Calculated properties

WTiSeS3, freestanding sheet
functional: SOGGA
remark: doubtful
WF: 5.6 eV

Mn-Co compound MnCo7 (Fm-3m)
functional: MEAM (force field)
cell volume per atom: 11 Å³ per atom

Fe-Ni compound Fe3Ni7 (C2/m), (001) biaxial strain, ε = +3%
functional: HSE06
theoretical bandgap energy: 0.0 eV

SbNO2F6 (Cmmm)
functional: r2SCAN+D3(BJ)
crystal density: 3.625 g/cm³

sodium copper nitride (Na5CuN2) (I4/mmm), [001] axis strained by +1%, remaining dimensions unchanged
functional: LDA
electronic DOS in a window of about ±0.2 eV centered on the Fermi energy: 0.393 states/eV per atom
total energy per atom referenced to zero strain: 0.691 meV per atom
uniaxial stress σ (positive in tension): 1.210 GPa

SrTiAs2O8 (C2/c)
functional: SevenNet-0+D3(BJ) (machine-learned potential)
enthalpy of formation: -2.1 eV/atom

sodium oxide (Na2O) (P63/mmc)
functional: RPA@r2SCAN
enthalpy of formation: -1.3 eV/atom
observed: Na2O (Fm-3m): formation enthalpy -414.22 kJ/mol, or -1.431 eV/atom (298.15 K)

GaAl2B2P5 (R3m), on the lattice of GaAl2B2As5
functional: HSE06
onset energy of strong light absorption (abs. coeff. 10/μm): 3.137 eV
R at 589 nm: 27.86 %
index of refraction n for 589 nm light: 3.236
optical extinction coefficient at a wavelength of 589 nm: 0.030
index of refraction n for 193 nm light: 1.975
optical extinction coefficient at a wavelength of 193 nm: 3.106

Mg-Au-In compound Mg4Au3In (P4/mmm)
functional: rSCAN
electronic DOS in a window of about ±0.2 eV centered on the Fermi energy: 0.289 states/eV per atom

zinc selenide (ZnSe) (P63mc)
functional: LC-ωPBE
theoretical direct band gap: 6.896 eV
observed: ZnSe (zincblende, F-43m): band gap 2.7 eV (298 K)

ordered Ti0.5Zr0.5O2 (C2/m), under uniaxial strain of -1.5% in the [001] direction
functional: PBEsol
cell volume per atom: 13 Å³ per atom

iron gallium nitride (Fe6Ga2N) (Fm-3m)
functional: PBEsol
enthalpy of formation: -0.2 eV/atom